SOGGA run on tetragonal Sc6ZnGeN8 (space group P-42m, No. 111), nitrogen-site carbon (next to 1 Ge and 3 Sc), on 1 of 16 sublattice sites finished: net spin magnetic moment per cell = 0.998 μ_B, maximum local spin moment = 0.328 μ_B